Simulation summary

Q: What does r2SCAN+rVV10 give for Zn2Mg2S3Te (R3m) (-0.75% biaxial strain parallel to (0001))?
A: The calculated minimum direct band gap is 0.703 eV.

Q: What does RPA@r2SCAN give for BaSe2Te (Cc) (remark: doubtful: it includes the strain energy of another functional's geometry)?
A: The formation energy per atom is -1.1 eV per atom.

Task: estimate the DFT-PBEsol result for MgCd2Zn2S5 (R3m) (remark: without LO-TO splitting).
Answer: ω_max(Γ) 383 cm-1

Q: What does DFT-PBEsol give for In2Ni3Ge (P6/mmm)?
A: The length of lattice vector a is 4.965 angstrom, the unit-cell edge length c is 4.448 angstrom, the D_calc is 8.364 g/cm³, the average nearest-neighbour interatomic distance is 2.537 angstrom, the shortest center-to-vertex distance in the In coordination polyhedron is 2.646 angstrom and the distance from indium to the furthest atom in its first coordination sphere is 2.867 angstrom.